At the r²SCAN level, Li3Ca2PN4 [P21] shows a D_calc of 2.75 g/cc and an E_coh per atom of 4.20 eV per atom.
At the DD-r2SCANH with spin-orbit coupling level, ordered AlSb0.75As0.25 [P-43m] shows a computed E_g of 1.40 eV.
At the r2SCAN+U (on a learned potential's structures, which DFT didn't relax again where its forces were small, with any size correction from that potential's own relaxations) level, Cu17Mg7O24 [Pmm2] shows a migration energy for vacancy-mediated O diffusion along the most favorable pathway of 1.72 eV.
At the r²SCAN level, Ir3Ni2W3 [Amm2] shows a D_calc of 18.64 g/cc, a decomposition energy (negative if stable) of 77 meV per atom, an E_coh per atom of 7.00 eV per atom and a density of states at the Fermi level of 0.72 per eV per atom.
According to r²SCAN, Fe6Ge6Li [Immm] has a net magnetization of 0.00 Bohr magnetons per atom.
At the r²SCAN level, Mg2N8ReTi5 [Immm] shows a bulk modulus K of 268 GPa.
According to HSE06, CaLaHgAuO4 [P2/m] has a computed E_g of 3.57 eV.
According to r²SCAN, the (100) surface of KPt4Si4 [I422] has a work function of 3.26 eV.
At the r²SCAN level, AlB17Mg12O39 [I-4] shows an enthalpy of formation of -2.79 eV per atom.
At the r²SCAN level, Cd2Mg6O7Ti4 [P-3m1] shows a bulk modulus K of 141 GPa.
At the HSE06 level, BrClLi4O [P4/nmm] shows a computed minimum direct energy gap of 6.55 eV and a computed band-gap energy (incl. SOC) of 6.28 eV.
According to r²SCAN, Mn3CoSi4 [R3] has a mean atomic volume of 11.5 Å^3/atom.
According to r²SCAN, As4Mn5 [Cmc21] (remark: another defect is cheaper) has a minimum site-exchange energy of two unlike atoms of 3.09 eV.
At the HSE06 with spin-orbit coupling level, chalcopyrite In0.5Al0.5As shows an offset of the lowest direct bandgap above the fundamental bandgap (HSE06 hybrid functional with spin–orbit interaction) of 0.00 eV and a SOC-induced band gap narrowing (HSE06) of 0.11 eV.
According to r²SCAN, a CrB-type BNi(010) slab (slab: large) has a r²SCAN adsorption energy of H of -0.06 eV, a r²SCAN adsorption energy of CH3 of 0.85 eV and a r2SCAN adsorption energy of H relative to that of CH3 of -0.91 eV.
At the PBEsol, with HSE06's band energies level, In2TeS2 [I41md] (carriers: electrons) shows an acoustic-mode share of the resistance to electron transport, to the nearest 5 percent of 5 % and an electron density-of-states effective mass (HSE06) of 0.28 mₑ.